Mg3Au2Zn4 in C2/m by HSE12s → density of states within about 0.4 eV of the Fermi level 0.274 states/eV per atom
TiV2C2 in R-3m, (11-20) surface, 8.8 Å film by HSE06 (remark: doubtful: it includes the strain energy of another functional's geometry) → surface energy 3.59 J/m²